Within r2SCAN, AgZrTa (Cmme) is found to have a compression modulus of 120 GPa. Ag2PtCuAl2 (C2) was studied in PET-OMat-S (machine-learned potential), where its compression modulus equals 118 GPa. Within SevenNet-l3i5 (machine-learned potential), Hg3S2Se (Cmc21) is found to have a compression modulus of 47 GPa. In2Ga6Se7S (P3m1) was studied in HSE06+D3(BJ), where its compression modulus equals 36 GPa. Within PET-MAD-S 1.6 (machine-learned potential), InAl5P3N3 (P3m1) is found to have a compression modulus of 110 GPa. ThOHCl (R-3m) was studied in rVV10, where its compression modulus equals 51 GPa. Hf4SnPN2 (P-6m2) was studied in HSE06, where its compression modulus equals 178 GPa. Within PBEsol, RbLi2F3 (I4/mmm) is found to have a compression modulus of 49 GPa. Rb5LiO6 (Imm2) was studied in PBEsol, where its compression modulus equals 25 GPa. Within PET-OMat-S+D3(BJ) (machine-learned potential), RbKLi2Se2 (P4mm) is found to have a compression modulus of 26 GPa. Within MACE-MPA-0 (machine-learned potential), Hf6CNO (P312) is found to have a compression modulus of 190 GPa. PtPdTe3S (P3m1) was studied in HSE06+D3(BJ), where its compression modulus equals 91 GPa. Mg2SbN (R-3m) was studied in PBEsol, where its compression modulus equals 78 GPa. Within PBEsol, Hg2Cd2SeTe3 (Amm2) is found to have a compression modulus of 43 GPa. In3Sn2PbSb3 (R3) was studied in MACE-MPA-0 (machine-learned potential), where its compression modulus equals 28 GPa. Within PET-MAD-S 1.6+D3(BJ) (machine-learned potential), TiSiO4 (Pnc2) is found to have a compression modulus of 271 GPa.